LaY2MgC (P4/mmm); r2SCAN meta-GGA; field gradient's asymmetry (Y) 0.05
NaBS2O8 (P2/c), at 300 K; r2SCAN meta-GGA; median lifetime (heat carriers along the best direction) 1.1 ps
Mn2Pd3Au2 (C2/m, monoclinic); r2SCAN+SOC; orbital moments (spins along b, Mn) 0.011 μB; orbital moments (spins along [1 0 −0.41], Mn) 0.015 μB; orbital moments (spins along [1 0 −0.41], Au) 0.003 μB
AgAlGe2O6 (C2/c, monoclinic), Al on the Ge site, atomic chemical potentials pinned by the products of host decomposition; r2SCAN with HSE06 band edges (remark: further charges may be stable); formation energy with Fermi level at valence band top (charge 0) 0.72 eV; formation energy with Fermi level at valence band top (charge -1) 2.05 eV
low-temperature monoclinic BaBiO3 (P21/c, monoclinic); r2SCAN+SOC (remark: The undoped crystal's own electrons and holes change the coefficient by 10 μV/K or more up to 10¹⁸ per cm³ at 300 K, up to 10²⁰ at 600 K and up to 10²⁰ at 900 K, and the second set's often at heavier doping and lower temperature too. Those values, of which some even have their sign reversed, hang on the gap, and on giving electrons and holes the same relaxation time. r2SCAN usually makes a gap too narrow. HSE06 gives these bands a gap of 0.60 eV); undoped Seebeck coefficient (second, 900 K) -6 μV/K
W3MoSe8 (P-6m2); HSE06+SOC; undoped Seebeck coefficient with scattering by density of states (600 K) 110 μV/K
a-Al0.8Ca0.2O1.02N0.25 on top of 1L-MoS2; r2SCAN meta-GGA (remark: a learned potential made the glass; this method failed its lab check); insulator density 2.916 g/cm³; insulator's optical permittivity 3.057
ScAu2Zn4 (P42/mnm, tetragonal), Mössbauer signal from 197Au nuclei; r2SCAN meta-GGA; quadrupole splitting (Au) 2.65 mm/s; field gradient Vzz (Au) 23.6 ×10²¹ V/m²; field gradient's asymmetry (Au) 0.59
Ba2Hf3O8 (C2/m, monoclinic), Ba on the Hf site, 4h site at (0, 0.26, 0.5), under the most favorable growth conditions for the defect; r2SCAN with HSE06 band edges; formation energy with Fermi level in mid gap 1.84 eV
TaVMn2Ir2Al2 (P-4m2, tetragonal); r2SCAN meta-GGA; field gradient Vzz (Ta) -1.02 ×10²¹ V/m²; quadrupole coupling size (Ta) 78.3 MHz; highest NQR line (Ta) 16.8 MHz
GaSb/In0.0625Al0.9375P0.125Sb0.875 heterostructure on GaSb(001); HSE06+SOC (remark: the electron barrier from the first layer into the second and hole barrier from the first layer into the second missed their lab checks); electron barrier from the first layer into the second 0.379 eV
Ti2O2F3 (Cc); r2SCAN+U; magnetisation 0.14 T
V6ZnAl5 (Immm); r2SCAN meta-GGA (remark: The state that began with all its spins parallel has lost its moments, and lies 106 meV per spin above this order in r2SCAN, which is far less than parallel spins do in the model. So its spins don't follow the model, and none of these values can be relied on); slowest magnon speed 170 km/s
Ag2HgGeSe2S2 (Fmm2, orthorhombic); r2SCAN+rVV10; field gradient Vzz (Ge) 1.19 ×10²¹ V/m²; quadrupole coupling size (Ge) 5.62 MHz; highest NQR line (Ge) 0.926 MHz
C12H2AgBr2N4 (P-1, triclinic), electrons as charge carriers; r2SCAN+SOC (remark: The undoped crystal's own electrons and holes change the coefficient by 10 μV/K or more up to 10¹⁸ per cm³ at 300 K, up to 10²⁰ at 600 K and up to 10²⁰ at 900 K, and the second set's often at heavier doping and lower temperature too. Those values, of which some even have their sign reversed, hang on the gap, and on giving electrons and holes the same relaxation time. r2SCAN usually makes a gap too narrow. HSE06 gives these bands a gap of 0.55 eV); Seebeck coefficient at 600 K (doping 1e+19 per cm³) -18 μV/K
rhombohedral LaAlO3, defect pair of a Ca-on-La substitution and a N-on-O substitution; HSE06 hybrid DFT (remark: Ca_La–N_O(+5) may not be converged); transition level above valence band (+5/+4) 0.11 eV; transition level below conduction band (+5/+4) 5.36 eV
CsHgPo (Immm, orthorhombic); r2SCAN+rVV10; quadrupole coupling size (Hg) 495 MHz; highest NQR line (Hg) 249 MHz
MgAl2SiN4 (I-42m, tetragonal); r2SCAN meta-GGA; largest Pockels coefficient 0.80 pm/V; largest n3r 6.88 pm/V; largest n3r over the permittivity along the field 0.82 pm/V
BaIrInGe (P4/nmm), 193Ir Mössbauer spectrum; r2SCAN meta-GGA; quadrupole splitting (Ir) 1.82 mm/s; field gradient Vzz (Ir) 11.8 ×10²¹ V/m²; field gradient's asymmetry (Ir) 0.00
Ca6SiN2 (C2/m); r2SCAN+rVV10; formation energy -0.7 eV/atom
CsKMnCl4 (P21/m, monoclinic); r2SCAN+SOC; magnetic anisotropy constant 0.0038 MJ/m³; magnetic anisotropy energy 0.0051 meV per magnetic atom
Hf5Fe4Ru (P4/mmm, tetragonal); r2SCAN meta-GGA; magnon bandwidth 351 meV; fastest magnon speed 66 km/s
LiAgHgI4 (I-4); r2SCAN+rVV10; highest NQR line (Hg) 2.04 MHz
LaCoNi (P-6m2, hexagonal); r2SCAN+SOC; magnetic anisotropy constant 0.42 MJ/m³; magnetic anisotropy energy 0.15 meV per magnetic atom
YZnAsO (P4/nmm, tetragonal), N-on-O substitution, in the growth regime where the defect forms most readily; r2SCAN with HSE06 band edges; formation energy with Fermi level in mid gap 0.41 eV
BaAg2SnS4 (I222, orthorhombic), at the r2SCAN geometry; G0W0 from PBE; calculated least direct gap 2.27 eV
amorphous Ba0.9Ti0.1O1.1 on GaN; r2SCAN with hybrid band edges (remark: a learned potential made the glass; this method missed its lab check); hole barrier -0.082 eV
Mg2ScCr3S8 (R-3m, rhombohedral); r2SCAN+SOC; orbital moments (spins along c, Cr) -0.017 μB; orbital moments (spins along a, Cr) -0.017 μB
La6Mg23Sb (Fm-3m), neutral La vacancy, La-rich; r2SCAN meta-GGA; unrelaxed formation energy 2.85 eV
Sr6Sc2Al4O15 (C2), Sc on Al's site, site 4c at 0.19 0.04 0.76, in the growth that favours it most; r2SCAN with HSE06 band edges (remark: further charges may be stable); formation energy with Fermi level at valence band top (charge 0) 0.91 eV
FeNiRh6 (P4/mmm, tetragonal); r2SCAN+SOC; orbital moments (spins along c, Fe) 0.056 μB; orbital moments (spins along a, Fe) 0.065 μB
Al8C3N4 (R-3m); r2SCAN+SOC (remark: The undoped crystal's own electrons and holes change the coefficient by 10 μV/K or more up to 10²¹ per cm³ at 300 K, up to 10²¹ at 600 K and up to 10²¹ at 900 K, and the second set's often at heavier doping and lower temperature too. Those values, of which some even have their sign reversed, hang on the overlap, and on giving electrons and holes the same relaxation time. r2SCAN can close a real gap. HSE06 gives these bands no gap); undoped Seebeck coefficient (c, 300 K) 10 μV/K; undoped Seebeck coefficient (c, 600 K) 19 μV/K; undoped Seebeck coefficient (c, 900 K) 26 μV/K